Q: What does PBEsol give for ReS6W [P4/m]?
A: The density of states within about 0.2 eV of the Fermi level is 0.358 states/eV per atom.

Task: estimate the LDA result for FeMn2SSe2 [P3m1].
Answer: density of states within about 0.2 eV of the Fermi level 0.844 states/eV per atom, spin polarisation near the Fermi level -17.12 % and largest spin moment on one atom 3.559 μB

Q: What does PBE give for Ga2NP [R3m]?
A: The density of states within about 0.2 eV of the Fermi level is 0.077 states/eV per atom.

Q: What does PBEsol give for GePb6Sn [Amm2] (remark: doubtful)?
A: The density of states within about 0.2 eV of the Fermi level is 0.484 states/eV per atom.

Q: What does r2SCAN give for MnFePt3Ni3 [P-4m2] (+1.5% biaxial strain in the (001) plane)?
A: The density of states within about 0.2 eV of the Fermi level is 0.421 states/eV per atom, the spin polarisation near the Fermi level is -32.56 %, the largest spin moment on one atom is 3.959 μB, the energy relative to the unstrained cell is 4.687 meV/atom and the mean in-plane stress, positive in tension is 3.774 GPa.

Task: estimate the RPBE result for rock-salt zirconium nitride.
Answer: density of states within about 0.2 eV of the Fermi level 0.348 states/eV per atom and mean Fermi velocity 9.837 10⁵ m/s

Task: estimate the PBE result for L12 Fe3Ni (uniaxially strained by +1% along [001]).
Answer: density of states within about 0.2 eV of the Fermi level 1.279 states/eV per atom, mean Fermi velocity 2.801 10⁵ m/s, spin polarisation near the Fermi level -11.25 % and largest spin moment on one atom 2.268 μB

Task: estimate the PBEsol result for C4VZr3 [Pm-3m].
Answer: density of states within about 0.2 eV of the Fermi level 0.342 states/eV per atom, shear modulus (Hill average) 174.4 GPa, Young's modulus (Hill average) 422.8 GPa, elastic constant C11 517.1 GPa, elastic constant C12 108.8 GPa and elastic constant C44 157.0 GPa